Simulation summary

orthorhombic MgGa$_{8}$Al$_{2}$ in Cmmm by r²SCAN -> heat of formation 0.09 eV per atom
trigonal NaSrInCl$_{6}$ in P$\bar{3}$1c by r2SCAN+rVV10 -> heat of formation -2.07 eV per atom
monoclinic Ta$_{2}$SeS$_{2}$ in P2$_{1}$/m by r²SCAN -> heat of formation -1.07 eV per atom
monoclinic NaBiSi$_{2}$O$_{6}$ in C2/c by r²SCAN -> heat of formation -2.47 eV per atom